Calculations on the (001) surface of rock-salt InAs (Fm-3m) (11.3 Å film) with hybrid DFT (HSE06) yield a vacuum work function of 4.7 eV. In experiments on InAs (phase not stated), the work function is 4.5 eV (2e+17 carriers per cm³, 4 K, electron field emission). With DFT (PBEsol), we obtain for the (010) surface of YPt2In (P21/m) (4.4 Å film) a vacuum work function of 3.9 eV. Calculations on Pd₂Au₃Sn₂ (010) (C2/m, No. 12) (5.2 Å thick) with DFT (PBEsol) yield a vacuum work function of 4.7 eV. Calculations on a nanosheet of Pd₅SnTe₂ (I4/mmm, No. 139) (1-layer-thick film) with rev-vdW-DF2 (remark: doubtful) yield a vacuum work function of 4.5 eV. Calculations on TiIn₃ (100) (I4/mmm, No. 139) (8.3 Å thick) with HISS yield a vacuum work function of 4.4 eV. Calculations on Mg₂Sc₂Ag₃ (10-11) (R-3m, No. 166) (8.1 Å thick) with DFT (PBEsol) yield a vacuum work function of 3.6 eV. With hybrid DFT (HSE06), we obtain for CuAl₂Se₄ (101) (I-42m, No. 121) (19.1 Å thick) a vacuum work function of 6.2 eV. Calculations on Sc₂Pd₄ZnIn (10-10) (R-3m, No. 166) (3.9 Å thick) with hybrid DFT (HSE06) yield a vacuum work function of 3.7 eV. With N12, we obtain for the (100) surface of Ti8In (I4/mmm) (17.7 Å film) a vacuum work function of 3.0 eV. Calculations on Ru₂CoAl₃ (10-10) (P-3m1, No. 164) (10.8 Å thick) with SOGGA yield a vacuum work function of 4.5 eV. With r2SCAN+SOC, we obtain for Ru₅Pt₄ (001) (I4/mmm, No. 139) (3.8 Å thick) a vacuum work function of 5.4 eV. With r2SCAN+rVV10, we obtain for MnNiSe₂ (10-10) (P-3m1, No. 164) (12.6 Å thick) a vacuum work function of 5.4 eV. With r2SCAN+rVV10, we obtain for the (110) surface of ZrWO4 (I41/amd) (3.5 Å film) a vacuum work function of 3.4 eV. With DFT (PBEsol), we obtain for the (100) surface of LaIrGa3 (I4mm) (8.6 Å film) a vacuum work function of 4.0 eV. Calculations on Sc₅TiAs₆ (010) (C2/m, No. 12) (5.7 Å thick) with DFT (PBEsol) yield a vacuum work function of 3.9 eV. With DFT (r2SCAN), we obtain for the (110) surface of Sc4ZrAg (P4/mmm) (9.0 Å film) a vacuum work function of 3.0 eV.